Task: estimate the HSE06 result for near-interface V_O in a Hf₀.₅Zr₀.₅O₂/SiO₂/Si(001) heterostructure (0.8 Å into the amorphous SiO2 from interface 3, the second interface of SiO2 with Hf0.5Zr0.5O2, at a site bonded to 1 Hf + 1 Si + 1 Zr) (remark: one site in one model; the defect moves or rebonds away from this site; not converged with the cell's size; this method missed its lab check).
Answer: effective correlation energy U (negative for negative-U behavior), charge state +1 -1.17 eV

Q: What does HSE06 (relaxed in HSE06) give for a peroxide defect formed by hole self-trapping (charge state +2) in amorphous In-Ga-Zn-O (In:Ga:Zn = 2:1:2) (on atoms within a few angstroms of one oxygen site at the valence band top, originally bonded to zinc at 1.85 and 1.90 Å and indium at 2.11 Å) (remark: a learned potential made the glass; not checked against measurements, and a related check on crystals missed; one site in one model; the glass itself moved as HSE06 relaxed it)?
A: The effective electron correlation energy (U) is -1.21 eV.

Task: estimate the TASK result for an interstitial H defect in the near-interface region of an Al₂O₃/4H-SiC(0001) stack (4.8 Å into the 4H-SiC from interface 2, the C face, (000-1), of 4H-SiC against Al2O3, bonded to 1 C + 1 Si at charge +1, bonded to 3 Si at charge -1) (remark: one site in one model; the same calculation in HSE06 missed its lab check).
Answer: effective correlation energy U (negative for negative-U behavior), charge state 0 -1.46 eV

Task: estimate the TASK result for a Si vacancy near the SiO₂/4H-SiC interface, with SiO₂ on both polar faces (in 4H-SiC at a depth of 3.8 Å from its C-face (0001̄) interface with SiO₂ (no. 2), 4 C in the site's first shell) (remark: one site in one model; the defect moves or rebonds away from this site; the same calculation in HSE06 missed its lab check).
Answer: effective correlation energy U (negative for negative-U behavior), charge state +1 0.87 eV, effective correlation energy U (negative for negative-U behavior), charge state 0 -0.75 eV and effective correlation energy U (negative for negative-U behavior), charge state -1 0.93 eV

Q: What does HSE06 (relaxed in HSE06) give for interstitial O₂ in low-density a-InGaZnO₄ (5.53 g/cm³) (void-adjacent site whose q = 0 configuration is triplet O₂ with neither O metal-bound) (remark: a learned potential made the glass; not checked against measurements, and a related check on crystals missed; one site in one model)?
A: The effective electron correlation energy (U) is -0.46 eV.

Q: What does r2SCAN give for O interstitial in amorphous In-Ga-Zn-O (In:Ga:Zn = 2:1:1) (site hosting a peroxo group at defect charge 0, one O having Ga and In neighbors at 2.01 and 2.18 Å respectively, its partner three In at 2.20, 2.21 and 2.60 Å) (remark: a learned potential made the glass; not checked against measurements, and a related check on crystals missed; a single hole may be bound too weakly; one site in one model)?
A: The effective electron correlation energy (U) is -0.32 eV.

Q: What does HSE06 give for F_i near the a-HfO₂/a-InGa₃Zn₂O₈ interface (in amorphous HfO₂, 0.1 Å from interface 1, coordinated by 1 Hf and 1 Zn in charge state +1 and by 2 Hf and 1 Zn in charge state -1) (remark: one site in one model; this method missed its lab check)?
A: The effective correlation energy U (negative for negative-U behavior), charge state 0 is 0.02 eV.

Task: estimate the HSE06 (relaxed in HSE06) result for interstitial O in amorphous In-Ga-Zn oxide (In:Ga:Zn = 3:2:1) (mean over sites) (remark: a learned potential made the glass; not checked against measurements, and a related check on crystals missed).
Answer: effective electron correlation energy (U) -0.79 eV

Q: What does HSE06 give for interstitial oxygen in amorphous indium gallium oxide (In:Ga = 3:1) (at a site where it rests at charge 0 as a peroxide ion, with O bonded to In at 2.12 Å, In at 2.13 Å, In at 2.63 Å, and O bonded to In at 2.16 Å, In at 2.41 Å, In at 2.54 Å) (remark: a learned potential made the glass; not checked against measurements, and a related check on crystals missed; a single hole may be bound too weakly; one site in one model)?
A: The effective electron correlation energy (U) is -0.98 eV.

Task: estimate the HSE06 result for a Ga vacancy near the interface of Al2O3 on GaN(0001) (3.4 Å into the GaN from interface 1, the Ga face, (0001), of GaN against Al2O3, at a site bonded to 4 N) (remark: one site in one model; the defect moves or rebonds away from this site; includes a wider rearrangement of the stack; not converged with the cell's size; this method missed its lab check).
Answer: effective correlation energy U (negative for negative-U behavior), charge state +3 0.98 eV, effective correlation energy U (negative for negative-U behavior), charge state +2 1.68 eV and effective correlation energy U (negative for negative-U behavior), charge state +1 -1.66 eV

Q: What does HISS give for O-site N in amorphous In-Zn mixed oxide ([In]:[Zn] = 1:1) (oxygen site, original nearest neighbors: Zn 1.93 Å, In 2.11 Å, In 2.13 Å, In 2.62 Å) (remark: a learned potential made the glass; not checked against measurements, and a related check on crystals missed; a single hole may be bound too weakly; one site in one model)?
A: The effective electron correlation energy (U) is 0.40 eV.

Task: estimate the r2SCAN result for O-site N in amorphous Ga-Zn mixed oxide ([Ga]:[Zn] = 2:1) (O site originally coordinated by three Ga atoms at 1.87, 1.90 and 1.94 Å) (remark: a learned potential made the glass; not checked against measurements, and a related check on crystals missed; a single hole may be bound too weakly; one site in one model).
Answer: effective electron correlation energy (U) 0.77 eV